{"compound": "LiRhS2", "space_group": "P-3m1", "method": "r²SCAN+D3(BJ)", "static dielectric constant": 16.3}
{"compound": "BeO", "space_group": "P63/m", "system": "at 6 GPa", "expt.": "BeO (P63mc) at ambient pressure: thermal conductivity 272 W/(m K) (300 K, 99.5% BeO), thermal conductivity 2.2 W/(cm K) (ceramic, 99.5% BeO); BeO (bromellite, P63mc) at ambient pressure: thermal conductivity 370 W/(m K) (in the basal plane)", "method": "r2SCAN", "lowest optical phonon at the zone centre (negative if imaginary) [cm⁻¹]": 240.7, "mean lattice thermal conductivity at 300 K [W/(m K)]": 89.31, "lattice thermal conductivity across the c axis at 300 K [W/(m K)]": 57.62, "lattice thermal conductivity along the c axis at 300 K [W/(m K)]": 152.7, "mean lattice thermal conductivity at 300 K with a single isotope of each element [W/(m K)]": 89.57}
{"compound": "Ga2NSb", "space_group": "Pmc21", "system": "at 4 GPa", "method": "PBEsol", "volume [Å³ per atom]": 17.8}
{"compound": "CdGa4Bi4Te", "space_group": "R3m", "system": "+1.5% biaxial strain in the (11-20) plane", "method": "PBEsol", "energy relative to the unstrained cell [meV/atom]": 3.536, "mean in-plane stress, positive in tension [GPa]": 1.111}
{"compound": "SrCaZnAs2", "space_group": "Cmc2_1", "system": "+1.6% biaxial strain in the (100) plane, other dimensions held", "method": "HSE06", "remark": "without LO-TO splitting", "highest zone-center phonon frequency [cm⁻¹]": 245}
{"compound": "CaAlNi4", "space_group": "F-43m", "method": "HSEsol", "volume [Å³ per atom]": 13.0}
{"compound": "MgScTa", "space_group": "I4mm", "method": "r2SCAN", "volume [Å³ per atom]": 20.9}
{"compound": "BaRh2GeAs", "space_group": "I4mm", "system": "+1.5% biaxial strain in the (001) plane", "method": "MACE-MPA-0 (machine-learned potential)", "lowest optical phonon at the zone centre (negative if imaginary) [cm⁻¹]": 64.48}